Q: What does HSE06 (partly with r²SCAN force constants) + T-matrix and Boltzmann transport give for a Sn_Si center in 4H-silicon carbide (4H, Si(h) site, neutral defects at 1×10²⁰ cm⁻³, 300 K, RTA) (remark: the same calculation in r2SCAN missed its lab check; from a small supercell, whose images affect the defect strongly)?
A: The phonon frequency at 50% cumulative lattice thermal conductivity is 2.6 THz and the cutoff phonon mean free path for 50% accumulation of κ_lat is 1000 nm.